Calculated properties

RuCo (space group Pmma, no. 51), single copper impurity atom / r2SCAN (remark: it replaces Co) / solution energy E_sol at solute saturation 0.36 eV / volume change 1.4 Å³ per solute atom